{"compound": "clean W(110)", "system": "reaction C5H7O2* + H2O → Hacac + OH* at a full inhibitor layer of acetylacetone (enol) (bound by Hacac → C5H7O2* + ½ H2; 2.7 per nm²), 1.48 nm² cell, gas at 10 Pa", "method": "transition-state theory on rev-vdW-DF2//r²SCAN+rVV10", "remark": "r2SCAN+rVV10 missed its lab check on layers' densities and losses", "Arrhenius activation energy of the reaction from the adsorbed state (250 °C) [eV]": 0.49, "log10 of the rate constant of the reaction from the adsorbed state in s⁻¹ (250 °C)": 8.2, "log10 of the reverse rate constant in s⁻¹ (250 °C)": 12.2, "Arrhenius activation energy of desorption of the gaseous product (250 °C) [eV]": 1.94, "log10 of the rate constant of desorption of the gaseous product in s⁻¹ (250 °C)": 2.0, "log10 of the reaction probability per collision (250 °C)": -16.9}
{"compound": "amorphous Al2O3 with 7.2 OH/nm²", "system": "reaction [C5H7O2]* + Mo(CO)6 → [C5H7O2]Mo(CO)5* + CO at a full inhibitor layer of acetylacetone (enol) (bound by Hacac + OH* → C5H7O2* + H2O; 3.6 per nm²), 1.11 nm² cell, gas at 10 Pa", "method": "transition-state theory on optB88-vdW//r²SCAN+rVV10", "remark": "not checked against measurements; one patch of a glass that a learned potential made; the slab has a lower form; with estimated vibrations", "Arrhenius activation energy of the reaction from the adsorbed state (250 °C) [eV]": 1.16, "log10 of the rate constant of the reaction from the adsorbed state in s⁻¹ (250 °C)": 1.7, "log10 of the reverse rate constant in s⁻¹ (250 °C)": 9.9, "log10 of the reaction probability per collision (250 °C)": -9.4}
{"compound": "amorphous Ta2O5 with 4.7 OH/nm²", "system": "reaction O-H* + Mo(PhEt)2 → O-Mo(PhEt)(PhEt·H)* (Mo(PhEt)2 = bis(ethylbenzene)molybdenum), 1.27 nm² cell, gas at 10 Pa", "method": "transition-state theory on optB88-vdW//r²SCAN+rVV10", "remark": "r2SCAN+rVV10 missed its lab check on sticking probabilities; a lower path may exist; crowded by its periodic images; one patch of a glass that a learned potential made; the slab has a lower form", "Arrhenius activation energy of the reaction from the adsorbed state (250 °C) [eV]": 1.12, "log10 of the rate constant of the reaction from the adsorbed state in s⁻¹ (250 °C)": 1.7, "log10 of the forward rate per site in s⁻¹, ignoring the reverse reaction (250 °C)": 1.2}
{"compound": "methylated a-SiO2 representing SiOCH, with surface densities of 2.8 nm⁻² for Si-CH3 and 1.4 nm⁻² for OH", "system": "reaction O-H* + Ru(acac)3 → O-Ru(acac)2* + Hacac (Ru(acac)3 = tris(acetylacetonato)ruthenium) at a full inhibitor layer of acetic acid (bound by AcOH + OH* → C2H3O2* + H2O; 0.7 per nm²), 1.45 nm² cell, gas at 10 Pa", "method": "transition-state theory on r²SCAN+rVV10", "remark": "not checked against measurements; crowded by its periodic images; one patch of a glass that a learned potential made; the slab may have a lower form; with estimated vibrations", "Arrhenius activation energy of the reaction from the adsorbed state (250 °C) [eV]": 2.34, "log10 of the prefactor of the reaction from the adsorbed state in s⁻¹ (250 °C)": 10.5, "log10 of the rate constant of the reaction from the adsorbed state in s⁻¹ (250 °C)": -12.0}
{"compound": "(2×1)-O/Mo(110) with 1/2 ML of O at 3-fold sites", "system": "reaction Ru(dmbd)(CO)3 → Ru(dmbd)(CO)2* + CO* (Ru(dmbd)(CO)3 = tricarbonyl(2,3-dimethylbutadiene)ruthenium), 1.12 nm² cell, gas at 10 Pa", "method": "transition-state theory on r²SCAN+rVV10", "remark": "this method missed its lab check on sticking probabilities; includes a rearrangement of the surface", "Arrhenius activation energy of the reaction from the adsorbed state (250 °C) [eV]": 0.25, "log10 of the prefactor of the reaction from the adsorbed state in s⁻¹ (250 °C)": 13.2, "log10 of the rate constant of the reaction from the adsorbed state in s⁻¹ (250 °C)": 10.9, "log10 of the forward rate per site in s⁻¹, ignoring the reverse reaction (250 °C)": 4.1}
{"compound": "clean Pt(111)", "system": "reaction Hf(NMe2)4 → C8H23HfN4* + H* (by C-H scission; Hf(NMe2)4 = tetrakis(dimethylamido)hafnium) at a full inhibitor layer of bis(dimethylamino)dimethylsilane (bound by SiMe2(NMe2)2 → SiC6H17N2* + ½ H2; 1.2 per nm²), 1.67 nm² cell, gas at 10 Pa", "method": "transition-state theory on rev-vdW-DF2//r²SCAN+rVV10", "remark": "not checked against measurements; an unconfirmed saddle; other bonds change too; with estimated vibrations", "Arrhenius activation energy of the reaction from the adsorbed state (250 °C) [eV]": 0.61, "log10 of the rate constant of the reaction from the adsorbed state in s⁻¹ (250 °C)": 7.3, "log10 of the reverse rate constant in s⁻¹ (250 °C)": 5.2, "log10 of the reaction probability per collision (250 °C)": -6.2}
{"compound": "amorphous Si3N4 with 4.3 NH2 and 4.3 NH per nm²", "system": "reaction N-H* + SiH2I2 → N-SiH2I* + HI, 1.16 nm² cell, gas at 10 Pa", "method": "transition-state theory on r²SCAN+rVV10", "remark": "this method missed its lab check on sticking probabilities; its edge-sharing tetrahedra may be unusually reactive; one patch of a glass that a learned potential made; the adsorbed molecule has a nearly broken bond; the slab has a lower form", "Arrhenius activation energy of the reaction from the adsorbed state (250 °C) [eV]": 0.44, "log10 of the prefactor of the reaction from the adsorbed state in s⁻¹ (250 °C)": 11.7, "log10 of the rate constant of the reaction from the adsorbed state in s⁻¹ (250 °C)": 7.5}
{"compound": "hydroxylated m-ZrO2(-111) with 4.5 × 10¹⁴ bridging OH/cm²", "system": "reaction HfI4 → HfI3* + I*, 1.33 nm² cell, gas at 10 Pa", "method": "transition-state theory on HSE06-D3(BJ)//r²SCAN+rVV10", "remark": "r2SCAN+rVV10 missed its lab check on sticking probabilities; includes a rearrangement of the surface", "Arrhenius activation energy of the reaction from the adsorbed state (250 °C) [eV]": 0.48, "log10 of the rate constant of the reaction from the adsorbed state in s⁻¹ (250 °C)": 7.8, "log10 of the forward rate per site in s⁻¹, ignoring the reverse reaction (250 °C)": 3.9}
{"compound": "amorphous HfO2 with 6.7 OH/nm²", "system": "reaction [C6H13S]* + HfCp(NMe2)3 → NMe2* + [C6H13S]Hf(C5H5)(NMe2)2 (HfCp(NMe2)3 = (cyclopentadienyl)tris(dimethylamido)hafnium) at a full inhibitor layer of hexanethiol (bound by HexSH + OH* → C6H13S* + H2O; 4.2 per nm²), 1.19 nm² cell, gas at 10 Pa", "method": "transition-state theory on rev-vdW-DF2//r²SCAN+rVV10", "remark": "not checked against measurements; a higher saddle may lie on the way; from a constrained structure, not a true saddle; one patch of a glass that a learned potential made; with estimated vibrations", "Arrhenius activation energy of the reaction from the adsorbed state (250 °C) [eV]": 3.06, "log10 of the rate constant of the reaction from the adsorbed state in s⁻¹ (250 °C)": -21.4, "log10 of the reaction probability per collision (250 °C)": -35.4}
{"compound": "bare TiN(100) slab", "system": "reaction [C4H9O3P]H* + MoOCl4 → [C4H9O3P]MoOCl3* + HCl at a full inhibitor layer of butylphosphonic acid (bound by BuPO3H2 → PC4H10O3* + ½ H2; 5.6 per nm²), less one molecule per cell,, 1.78 nm² cell, gas at 10 Pa", "method": "transition-state theory on optB88-vdW//r²SCAN+rVV10", "remark": "not checked against measurements; each molecule is taken to wait as the bound ion; the adsorbed precursor is ionized, so this holds only at about one per cell; with estimated vibrations", "Arrhenius activation energy of the reaction from the adsorbed state (400 °C) [eV]": 1.59, "log10 of the rate constant of the reaction from the adsorbed state in s⁻¹ (400 °C)": -1.0}
{"compound": "bare NiAl(110) slab", "system": "reaction H2 → H* + H*, 0.92 nm² cell, gas at 10 Pa", "method": "transition-state theory on r²SCAN+rVV10", "remark": "this method missed its lab check on barriers", "Arrhenius activation energy of the reaction from the adsorbed state (250 °C) [eV]": 0.02, "log10 of the prefactor of the reaction from the adsorbed state in s⁻¹ (250 °C)": 12.9, "log10 of the rate constant of the reaction from the adsorbed state in s⁻¹ (250 °C)": 12.8, "log10 of the reverse rate constant in s⁻¹ (250 °C)": 5.6, "log10 of the reaction probability per collision (250 °C)": -1.6}
{"compound": "Cu2O(100) with 5.6 bridging OH per nm² (a model of copper's native oxide)", "system": "reaction C6H6N* + H2O → aniline + OH* at a full inhibitor layer of aniline (bound by aniline + OH* → C6H6N* + H2O; 4.2 per nm²), 1.43 nm² cell, gas at 10 Pa", "method": "transition-state theory on optB88-vdW//r²SCAN+rVV10", "remark": "r2SCAN+rVV10 missed its lab check on layers' densities and losses; a higher saddle may lie on the way; an unconfirmed saddle; the top comes before the co-reactant splits; with estimated vibrations", "Arrhenius activation energy of the reaction from the adsorbed state (250 °C) [eV]": 1.33, "log10 of the rate constant of the reaction from the adsorbed state in s⁻¹ (250 °C)": 1.9, "log10 of the reaction probability per collision (250 °C)": -11.0}
{"compound": "clean Co(0001)", "system": "reaction Ru(EtCp)2 → C14H17Ru* + H* (by C-H scission; Ru(EtCp)2 = bis(ethylcyclopentadienyl)ruthenium) at a full inhibitor layer of butanethiol (bound by BuSH → C4H9S* + ½ H2; 6.1 per nm²), 1.47 nm² cell, gas at 10 Pa", "method": "transition-state theory on rev-vdW-DF2//r²SCAN+rVV10", "remark": "not checked against measurements; a surface atom is drawn up, over an unknown barrier; from a constrained structure, not a true saddle; with estimated vibrations", "Arrhenius activation energy of the reaction from the adsorbed state (250 °C) [eV]": 5.05, "log10 of the rate constant of the reaction from the adsorbed state in s⁻¹ (250 °C)": -35.6, "log10 of the reaction probability per collision (250 °C)": -50.6}
{"compound": "bare Ru(0001)", "system": "reaction Ru(tmm)(CO)3 → C7H5O3Ru* + H* (by C-H scission; Ru(tmm)(CO)3 = tricarbonyl(trimethylenemethane)ruthenium) at a full inhibitor layer of trimethylamine (bound by NMe3 → C3H8N* + ½ H2; 3.2 per nm²), 1.57 nm² cell, gas at 10 Pa", "method": "transition-state theory on r²SCAN+rVV10", "remark": "not checked against measurements; with estimated vibrations", "Arrhenius activation energy of the reaction from the adsorbed state (250 °C) [eV]": 1.07, "log10 of the prefactor of the reaction from the adsorbed state in s⁻¹ (250 °C)": 12.5, "log10 of the rate constant of the reaction from the adsorbed state in s⁻¹ (250 °C)": 2.1, "log10 of the reverse rate constant in s⁻¹ (250 °C)": 7.8, "log10 of the reaction probability per collision (250 °C)": -9.8}
{"compound": "clean Cu(111)", "system": "reaction HfCpCl3 → Hf(C5H5)Cl2* + Cl* (HfCpCl3 = trichloro(cyclopentadienyl)hafnium) at a full inhibitor layer of aniline (bound by aniline → C6H6N* + ½ H2; 5.4 per nm²), less one molecule per cell,, 1.48 nm² cell, gas at 10 Pa", "method": "transition-state theory on r²SCAN+rVV10", "remark": "not checked against measurements; with estimated vibrations", "Arrhenius activation energy of the reaction from the adsorbed state (250 °C) [eV]": 2.04, "log10 of the prefactor of the reaction from the adsorbed state in s⁻¹ (250 °C)": 12.7, "log10 of the rate constant of the reaction from the adsorbed state in s⁻¹ (250 °C)": -7.0, "log10 of the reverse rate constant in s⁻¹ (250 °C)": -1.2, "log10 of the forward rate per site in s⁻¹, ignoring the reverse reaction (250 °C)": -16.4}
{"compound": "clean (001) surface of C54-type TiSi2", "system": "reaction Ru(tmm)(CO)3 → Ru(tmm)(CO)2* + CO* (Ru(tmm)(CO)3 = tricarbonyl(trimethylenemethane)ruthenium) at a full inhibitor layer of acetylacetone (enol) (bound by Hacac → C5H7O2* + H*; 2.6 per nm²), less one molecule per cell,, 1.57 nm² cell, gas at 10 Pa", "method": "transition-state theory on r²SCAN+rVV10", "remark": "not checked against measurements; from a constrained structure, not a true saddle; the inhibitors move aside, over an unknown barrier; the slab has a lower form; with estimated vibrations", "Arrhenius activation energy of the reaction from the adsorbed state (250 °C) [eV]": 0.21, "log10 of the prefactor of the reaction from the adsorbed state in s⁻¹ (250 °C)": 13.1, "log10 of the rate constant of the reaction from the adsorbed state in s⁻¹ (250 °C)": 11.1, "log10 of the forward rate per site in s⁻¹, ignoring the reverse reaction (250 °C)": 4.2}